How well do first-principles methods describe Ca3Al2As4 (C2/c)?

Density: calculated: r2SCAN meta-GGA 3.61 g/cm³; r²SCAN+rVV10 3.66 g/cm³; HSE06 hybrid DFT 3.6 g/cm³; DFT (PBEsol) 3.7 g/cm³ | experiment: 3.71 g/cm³ (X-ray density, X-ray diffraction)